Calculated properties

HSE06 hybrid DFT predicts that the (11-20) surface of Au2SbTe (R-3m) (6.1 Å film) (remark: doubtful: it includes the strain energy of another functional's geometry) has a surface energy of 0.38 J/m2.

MEAM (force field) gives the (100) surface of VPd7 (I4/mmm) (5.8 Å film) a surface energy of 1.95 J/m2.

HSE06 hybrid DFT predicts that the (001) surface of MnGa12 (Im-3) (11.2 Å film) (remark: doubtful: it includes the strain energy of another functional's geometry) has a surface energy of 0.46 J/m2.

vdW-DF-C09 gives the (110) surface of half-Heusler TiNiSb (slab thickness = 8.3 Å) (remark: doubtful: it includes the strain energy of another functional's geometry) a surface energy of 1.48 J/m2.

PET-OMat-S (machine-learned potential) predicts that the (10-10) surface of Cr3 Ge2 V3 (R32, #155) (slab thickness = 9.4 Å) has a surface energy of 2.43 J/m2.

DFT (PBEsol) predicts that the (010) surface of Ba2GeNAs (P21/m) (10.4 Å film) has a surface energy of 0.48 J/m2.

DFT (PBEsol) gives the (100) surface of Al2 In1 N1 P2 (Imm2, #44) (slab thickness = 7.5 Å) a surface energy of 0.98 J/m2.

r2SCAN+rVV10 predicts that the (11-20) surface of Ca1 Si1 Zn1 (P6<sub>3</sub>/mmc, #194) (slab thickness = 4.2 Å) has a surface energy of 1.26 J/m2.